{"formula": "In3Se4 (indium selenide)", "sg": "R-3m, #166", "case": "2D slab, 1-layer slab", "xc": "r²SCAN+D3(BJ)", "remark": "doubtful", "workfunction [eV]": 5.09}
{"formula": "Na2SrO2 (sodium strontium oxide)", "sg": "P-3m1, #164", "case": "lanthanum replacing strontium, 1 out of 6", "xc": "r2SCAN", "calculated widest band gap in the vicinity of the Fermi level [eV]": 2.907, "calculated HOMO-LUMO energy gap ΔE_HL [eV]": 0.000}
{"formula": "RbSc2F7 (rubidium scandium fluoride)", "sg": "Cmmm, #65", "xc": "HSE06", "effective mass of electrons [mₑ]": 2.31}
{"formula": "Pd-Ag-Sn compound Pd2AgSn", "sg": "P4/mmm, #123", "case": "cadmium replacing palladium (next to 8 Pd and 4 Sn), 1 out of 16", "xc": "MACE-MPA-0 (machine-learned potential)", "substitution energy E_sub [eV]": 0.52}
{"formula": "Ti5AlSn2", "sg": "I4/mcm", "case": "(101) surface, 11.5 Å film", "xc": "r²SCAN+D3(BJ)-ATM", "surface energy γ [J/m²]": 2.00}
{"formula": "Ba2As (barium arsenide)", "sg": "Pnma, #62", "xc": "r2SCAN", "near-Fermi-level density of states (DOS, window half-width ≈ 0.4 eV) [states/eV per atom]": 0.665}
{"formula": "Ti-Ni-Al compound TiNi3Al6", "sg": "Amm2, #38", "xc": "MACE-MPA-0 (machine-learned potential)", "atomic volume [A^3/atom]": 13.7}
{"formula": "Ba2V5O9 (barium vanadium oxide)", "sg": "P4/mmm, #123", "case": "sulfur replacing oxygen (site 4 of 4), 1 out of 18", "xc": "r2SCAN", "substitution energy E_sub [eV]": 4.68}
{"formula": "Sr-Ca-Zn compound SrCa2Zn9", "sg": "C2/m, #12", "case": "sodium replacing calcium, 1 out of 6", "xc": "HSE06", "near-Fermi-level density of states (DOS, window half-width ≈ 0.4 eV) [states/eV per atom]": 0.352}
{"formula": "Nb3MoCo4Si4 (niobium molybdenum cobalt silicide)", "sg": "Pm, #6", "xc": "HSE06", "near-Fermi-level density of states (DOS, window half-width ≈ 0.4 eV) [states/eV per atom]": 0.307, "NbCoSi–MoCoSi mixing energy (Pnma endmembers as reference) [meV atom⁻¹]": -3.540}
{"formula": "Ga2AlPAs2", "sg": "P3m1, #156", "case": "neutral arsenic monovacancy (site 3 of 4), supercell of 48 atoms", "xc": "r²SCAN+rVV10", "remark": "doubtful: the moment doesn't fit the electron count, so bands are partly filled on this k-mesh", "cell spin magnetic moment [μ_B]": 0.778, "maximum local spin moment [μ_B]": 0.055}
{"formula": "Zr-Ir-Ni compound ZrIr2Ni", "sg": "P4/mmm, #123", "case": "iron replacing nickel, 1 out of 8", "xc": "PBEsol", "substitution energy E_sub [eV]": 0.42}
{"formula": "TiHf2TaSe8 (titanium hafnium tantalum selenide)", "sg": "P2/m, #10", "xc": "LDA", "remark": "doubtful: it includes the strain energy of another functional's geometry", "formation enthalpy [eV atom⁻¹]": -1.12}
{"formula": "Hf4ZrS8Te2", "sg": "P3m1, #156", "xc": "OFR2", "near-Fermi-level density of states (DOS, window half-width ≈ 0.4 eV) [states/eV per atom]": 0.228}
{"formula": "ScInO3", "sg": "R3", "case": "Cd substituting for In (site 1 of 2), 1 in 8", "xc": "PET-OMat-S (machine-learned potential)", "substitution energy E_sub [eV]": 2.36}
{"formula": "La2Co3Ir", "sg": "R-3m", "xc": "r²SCAN+rVV10", "formation enthalpy [eV atom⁻¹]": -0.09}
{"formula": "Pd-Zn-In compound Pd2ZnIn", "sg": "Fm-3m, #225", "case": "(110) face, t_film = 11.1 Å", "xc": "r²SCAN-L", "remark": "doubtful: it includes the strain energy of another functional's geometry", "surface energy γ [J/m²]": 0.93}
{"formula": "Ag3CuF8 (silver copper fluoride)", "sg": "R-3m, #166", "case": "gold replacing copper, 1 out of 4", "xc": "r²SCAN+rVV10", "substitution energy E_sub [eV]": 2.93}
{"formula": "Rb2K2BeAs2 (rubidium potassium beryllium arsenide)", "sg": "R-3m, #166", "xc": "PET-OMAD-S (machine-learned potential)", "formation enthalpy [eV atom⁻¹]": -0.37}
{"formula": "FeCoPd2Ni5", "sg": "Cm", "xc": "PBEsol", "net magnetization [μ_B/atom]": 0.94}
{"formula": "brownmillerite-type Ca2Al2O5", "case": "yttrium replacing calcium, 1 out of 8", "xc": "PBEsol", "remark": "doubtful: the result may have an error that comes from the set-up or the analysis", "maximum local spin moment [μ_B]": 0.051}
{"formula": "Ac2NOCl", "sg": "P3m1", "xc": "HSE06", "calculated widest band gap in the vicinity of the Fermi level [eV]": 2.721, "calculated HOMO-LUMO energy gap ΔE_HL [eV]": 2.721}
{"formula": "Mg3Y3IrAgCu", "sg": "P3", "case": "neutral Cu-on-Mg antisite, 27-atom cell", "xc": "HSEsol", "near-Fermi-level density of states (DOS, window half-width ≈ 0.4 eV) [states/eV per atom]": 0.624}
{"formula": "SrPbTi2O6", "sg": "C2/m", "measured": "Pb0.5Sr0.5TiO3 (alloy): optical gap = 3.55 eV (film)", "xc": "HISS", "calculated widest band gap in the vicinity of the Fermi level [eV]": 4.484, "calculated HOMO-LUMO energy gap ΔE_HL [eV]": 4.484}